DFT-r2SCAN predicts that Co₂Ni (space group I4₁/amd, #141) has a closest Co–Co contact distance of 2.44 Å and a closest Ni–Ni contact distance of 2.44 Å. DFT-r2SCAN predicts that Rh₂FeGa (space group P4/mmm, #123) has a nearest-neighbour Rh–Fe distance of 2.59 Å and a nearest-neighbour Rh–Ga distance of 2.59 Å. DFT-r2SCAN gives TiRhPdGa (space group F4̄3m, #216) a nearest-neighbour Rh–Ga distance of 2.66 Å, a nearest-neighbour Ti–Pd distance of 2.66 Å and a nearest-neighbour Ti–Rh distance of 2.66 Å. DFT-r2SCAN gives HfTi2Ru (space group Immm) a nearest-neighbour Ti–Ru distance of 2.63 Å and a nearest-neighbour Hf–Ru distance of 2.79 Å. DFT-r2SCAN gives Sc4Rh5Ga (space group P4/mmm) a nearest-neighbour Rh–Ga distance of 2.66 Å and a nearest-neighbour Sc–Rh distance of 2.76 Å. DFT-r2SCAN predicts that Sr₃Pd₂Sn₃ (space group Cmcm, #63) has a nearest-neighbour Pd–Sn distance of 2.73 Å, a nearest-neighbour Sr–Sn distance of 3.29 Å and a nearest-neighbour Sr–Pd distance of 3.30 Å. r2SCAN+rVV10 predicts that Ba₃SiBr₂ (space group Immm, #71) has a nearest-neighbour Ba–Si distance of 3.24 Å and a nearest-neighbour Ba–Br distance of 3.34 Å. r2SCAN+rVV10 predicts that C12H22B12Cl12N4 (space group P-1) has a nearest-neighbour C–H distance of 1.08 Å, a nearest-neighbour C–N distance of 1.33 Å, a closest B–B contact distance of 1.77 Å and a nearest-neighbour B–Cl distance of 1.79 Å. DFT-r2SCAN gives Sc₁₂Co₆Sb (space group Im3̄, #204) a closest Co–Co contact distance of 2.14 Å, a nearest-neighbour Sc–Co distance of 2.44 Å and a nearest-neighbour Sc–Sb distance of 3.22 Å. DFT-r2SCAN predicts that BaNb₃O₇N (space group Cm, #8) has a nearest-neighbour Nb–N distance of 1.77 Å, a nearest-neighbour Nb–O distance of 1.79 Å, a nearest-neighbour Ba–N distance of 2.71 Å and a nearest-neighbour Ba–O distance of 2.73 Å. DFT-r2SCAN gives Y₅Au₂Si₂ (space group Cmce, #64) a closest Si–Si contact distance of 2.53 Å, a nearest-neighbour Y–Au distance of 2.94 Å and a nearest-neighbour Y–Si distance of 2.99 Å. DFT-r2SCAN gives LaIrSn (space group Pnma, #62) a nearest-neighbour Ir–Sn distance of 2.76 Å and a nearest-neighbour La–Ir distance of 2.93 Å. DFT-r2SCAN predicts that Ti₃MnRh₂Ga₃ (space group P6̄2m, #189) has a nearest-neighbour Ti–Mn distance of 2.43 Å, a nearest-neighbour Ti–Rh distance of 2.62 Å and a nearest-neighbour Mn–Ga distance of 2.65 Å. DFT-r2SCAN gives Ti5GeSb3 (space group P63/mcm) a nearest-neighbour Ti–Ge distance of 2.58 Å, a closest Ti–Ti contact distance of 2.76 Å and a nearest-neighbour Ti–Sb distance of 2.80 Å. DFT-r2SCAN gives V₂Ni₃B₂ (space group Cmmm, #65) a closest B–B contact distance of 1.73 Å, a nearest-neighbour Ni–B distance of 2.11 Å, a nearest-neighbour V–B distance of 2.23 Å and a closest Ni–Ni contact distance of 2.44 Å. DFT-r2SCAN predicts that AlRhO₂ (space group P6₃/mmc, #194) has a nearest-neighbour Al–O distance of 1.88 Å and a nearest-neighbour Rh–O distance of 2.04 Å. DFT-r2SCAN predicts that triclinic RuP₄ has a closest P–P contact distance of 2.16 Å and a nearest-neighbour Ru–P distance of 2.32 Å. DFT-r2SCAN predicts that SrMgAgAu₂ (space group I4̄m2, #119) has a closest Au–Au contact distance of 2.79 Å, a nearest-neighbour Ag–Au distance of 2.81 Å, a nearest-neighbour Mg–Au distance of 2.81 Å and a nearest-neighbour Sr–Au distance of 3.28 Å. r2SCAN+U+rVV10 gives CuNi₅Br₁₂ (space group C2/m, #12) a nearest-neighbour Cu–Br distance of 2.45 Å and a nearest-neighbour Ni–Br distance of 2.52 Å. r2SCAN+rVV10 gives K₂Cd₂OSe₂ (space group C2/m, #12) a nearest-neighbour Cd–O distance of 2.11 Å, a nearest-neighbour Cd–Se distance of 2.66 Å and a nearest-neighbour K–O distance of 2.82 Å. r2SCAN+rVV10 gives Fr₂NaHoCl₆ (space group Fm3̄m, #225) a nearest-neighbour Ho–Cl distance of 2.61 Å, a nearest-neighbour Na–Cl distance of 2.73 Å and a nearest-neighbour Fr–Cl distance of 3.77 Å. DFT-r2SCAN predicts that SrSeF₆ (space group R3̄m, #166) has a nearest-neighbour Se–F distance of 1.94 Å and a nearest-neighbour Sr–F distance of 2.68 Å. DFT-r2SCAN predicts that AgAlS₂ (space group R3m, #160) has a nearest-neighbour Al–S distance of 2.38 Å and a nearest-neighbour Ag–S distance of 2.41 Å. DFT-r2SCAN gives CaRuIrAs2 (space group I-4m2) a nearest-neighbour Ir–As distance of 2.43 Å, a nearest-neighbour Ru–As distance of 2.43 Å and a nearest-neighbour Ca–As distance of 3.26 Å. r2SCAN+rVV10 predicts that SrLaAgTe2Se (space group Cmcm) has a nearest-neighbour Ag–Se distance of 2.72 Å, a nearest-neighbour Ag–Te distance of 2.79 Å, a nearest-neighbour La–Se distance of 3.04 Å and a nearest-neighbour Sr–Se distance of 3.16 Å. DFT-r2SCAN gives Cu2AsO4 (space group P-1) a nearest-neighbour As–O distance of 1.66 Å and a nearest-neighbour Cu–O distance of 1.84 Å. DFT-r2SCAN predicts that NbPd9Au2 (space group P4/mmm) has a nearest-neighbour Nb–Pd distance of 2.73 Å, a closest Pd–Pd contact distance of 2.73 Å and a nearest-neighbour Pd–Au distance of 2.80 Å. DFT-r2SCAN gives CrFe₂PtN (space group P4/mmm, #123) a nearest-neighbour Fe–N distance of 1.94 Å, a nearest-neighbour Cr–N distance of 1.97 Å and a nearest-neighbour Cr–Pt distance of 2.74 Å. DFT-r2SCAN gives La₂IrPtC (space group P4/mmm, #123) a nearest-neighbour Ir–C distance of 1.91 Å, a nearest-neighbour La–C distance of 2.66 Å and a nearest-neighbour La–Pt distance of 3.28 Å. DFT-r2SCAN gives MnNi₃ (space group Cmmm, #65) a nearest-neighbour Mn–Ni distance of 2.50 Å and a closest Ni–Ni contact distance of 2.50 Å. DFT-r2SCAN predicts that AmReH₉ (space group P6₃/mmc, #194) has a nearest-neighbour Re–H distance of 1.66 Å and a nearest-neighbour Am–H distance of 2.54 Å. r2SCAN+U gives Sr₂NiTaO₆ (space group Fm3̄m, #225) a nearest-neighbour Ni–O distance of 1.96 Å, a nearest-neighbour Ta–O distance of 1.97 Å and a nearest-neighbour Sr–O distance of 2.78 Å.